Within r2SCAN+rVV10, the (110) face of Zn₃BeSe₄ in No. 215 is found to have a semilocal electron affinity of 3.53 eV and a semilocal ionisation energy of 6.02 eV.
Within r²SCAN, the (0001) face of alpha-Ge₃N₄ (remark: about 0.3 eV less on a face of like energy) is found to have a semilocal electron affinity of 4.08 eV and a semilocal ionisation energy of 6.89 eV.
Within r²SCAN, the (100) face of SrCu₂O₂ in No. 141 is found to have a semilocal electron affinity of 1.62 eV and a semilocal ionisation energy of 3.78 eV.
The (001) surface of Cu2ZnSiTe4 in I-42m was studied in r2SCAN+rVV10 (remark: about 0.3 eV more on a face of like energy), where its semilocal electron affinity equals 3.82 eV and its semilocal ionisation energy equals 4.45 eV.
Within r2SCAN+rVV10, the (101) face of Li₂C₂N₈·2H₂O in No. 2 is found to have a semilocal electron affinity of 2.70 eV and a semilocal ionisation energy of 7.32 eV.
Within r2SCAN+rVV10, the (010) face of As₄Se₂S₃ in No. 15 (remark: the crystal distorts in a learned potential) is found to have a semilocal electron affinity of 4.27 eV and a semilocal ionisation energy of 5.16 eV.
The (010) face of CaPrCrO₄ in No. 36 was studied in r2SCAN+rVV10 (remark: 4f levels left out), where its semilocal electron affinity equals 0.49 eV and its semilocal ionisation energy equals 2.91 eV.
The (110) face of PbGeS₂ in No. 26 was studied in r2SCAN+rVV10, where its semilocal electron affinity equals 3.60 eV and its semilocal ionisation energy equals 4.88 eV.
The (100) face of GaAlN₂ in No. 33 was studied in r2SCAN+rVV10, where its semilocal electron affinity equals 2.62 eV and its semilocal ionisation energy equals 6.21 eV.
The (110) face of Ga₂SnTe in No. 122 was studied in r2SCAN+rVV10, where its semilocal electron affinity equals 4.22 eV and its semilocal ionisation energy equals 4.60 eV.
The (0001) face of Sr₃(BO₃)₂ in No. 167 was studied in r2SCAN+rVV10, where its semilocal electron affinity equals -0.11 eV and its semilocal ionisation energy equals 5.09 eV.
The (010) face of Cd₄TeS₃ in No. 25 was studied in r2SCAN+rVV10, where its semilocal electron affinity equals 4.62 eV and its semilocal ionisation energy equals 5.53 eV.
Within r2SCAN+rVV10, the (01-12) surface of Ba3CaNb2O9 in P-3m1 is found to have a semilocal electron affinity of 2.26 eV and a semilocal ionisation energy of 5.58 eV.
Within r²SCAN, the (112) surface of HfZr3O8 in P-1 is found to have a semilocal electron affinity of 2.92 eV and a semilocal ionisation energy of 7.15 eV.
The (011̄1) face of BaSr₂MgSi₂O₈ in No. 164 was studied in r2SCAN+rVV10 (remark: about 2.4 eV more on a face of like energy), where its semilocal electron affinity equals -1.65 eV and its semilocal ionisation energy equals 4.13 eV.
The (001) face of HoMoO₄Br in No. 12 was studied in r2SCAN+rVV10 (remark: 4f levels left out), where its semilocal electron affinity equals 5.35 eV and its semilocal ionisation energy equals 7.16 eV.
Within r2SCAN+rVV10, the (112̄0) face of Ca₃WO₆ in No. 148 (remark: from the mean of two faces 0.8 eV apart; about 0.6 eV less on a face of like energy) is found to have a semilocal electron affinity of 1.74 eV and a semilocal ionisation energy of 5.55 eV.
Within r2SCAN+U+rVV10, the (0001) face of BaMnTeO₆ in No. 149 (remark: about 2.7 eV more on a face of like energy) is found to have a semilocal electron affinity of 1.18 eV and a semilocal ionisation energy of 4.18 eV.
The (111) face of K₂AsP₂ in No. 69 was studied in r2SCAN+rVV10, where its semilocal electron affinity equals 2.04 eV and its semilocal ionisation energy equals 2.79 eV.
The (101̄0) face of wurtzite MgSe was studied in r2SCAN+rVV10, where its semilocal electron affinity equals 3.12 eV and its semilocal ionisation energy equals 6.57 eV.
The (311̄) face of Ca₂Mn₃O₈ in No. 12 was studied in r²SCAN, where its semilocal electron affinity equals 4.16 eV and its semilocal ionisation energy equals 6.26 eV.
The (101̄0) face of Al₄SiC₄ in No. 186 was studied in r2SCAN+rVV10 (remark: a learned potential puts a cut that couldn't be used 0.64 J/m² lower), where its semilocal electron affinity equals 3.17 eV and its semilocal ionisation energy equals 4.60 eV.
Within r2SCAN+rVV10, the (110) face of Zn₂SnGeP₄ in No. 82 (remark: about 0.4 eV less on a face of like energy) is found to have a semilocal electron affinity of 4.04 eV and a semilocal ionisation energy of 5.43 eV.
The (001) face of orthorhombic BaSiO₃ was studied in r²SCAN, where its semilocal electron affinity equals 0.16 eV and its semilocal ionisation energy equals 5.52 eV.